DFT results

Crystal  Space group  Case  Functional  E$_{exf}$ (HSE06+TS) [meV Å⁻²]
NbTe2  R3m  scheme: MBD-FI, parts: layers  HSE06+TS (on r2SCAN+rVV10's structures)  30.0
orthorhombic SbSe  Cmce  scheme: MBD-FI, parts: layers  HSE06+TS (on r2SCAN+D4's structures)  25.8